First-principles data

When an O atom (of a hydroxyl; neighbours Ga at 1.89 Å (which has 4 O), In at 2.17 Å (5 O); H at 0.977 Å; 0.98 Å from the defect) at interstitial H (charge +1; as a hydroxyl; nearest metals Ga at 2.5 Å, Ga at 2.7 Å, In at 2.8 Å, Ga at 3.3 Å and Ga at 3.9 Å) in amorphous InGaZnO4 of low density (4.75 g/cm³) is calculated with r²SCAN with a full core hole (remark: such values missed their lab check; a learned potential made the glass; includes a lasting rearrangement of the glass), the O K-edge absorption onset shift relative to the same atom without the defect is 1.22 eV and the O K-edge XAS spectral centroid relative to that of the same atom in the absence of the defect is 0.97 eV.